First-principles data

LAK on r2SCAN geometries gives a hydroxyl's O at interstitial H (charge -1; with two electrons trapped on metals) in glassy Ga2O3 (remark: such values missed their lab check; a learned potential made the glass; some sites may ionize in a larger cell; most sites include a lasting rearrangement of the glass) a site-averaged magnitude of C_Q for ¹⁷O (34 sites) of 6.31 MHz, a lowest absolute value of C_Q(¹⁷O) across 34 sites of 3.99 MHz, a ¹⁷O C_Q magnitude (max of 34 sites) of 7.88 MHz, a ¹⁷O C_Q magnitude std. dev. (1σ, 34 sites) of 1.08 MHz, a mean abs(C_Q) of ¹⁷O over 29 sites coordinated by 2 Ga of 6.40 MHz and a mean abs(C_Q) of ¹⁷O over 3 sites coordinated by 3 Ga of 5.12 MHz.
r²SCAN predicts that a hydroxyl's O at interstitial H (charge +1) in a-InGaZnO4 (cooling rate 3 K/ps) (remark: such values missed their lab check; a learned potential made the glass; some sites include a lasting rearrangement of the glass) has a 4-site mean of the magnitude of C_Q = eQV_zz/h for O-17 bound to 1 In and 1 Ga of 5.38 MHz.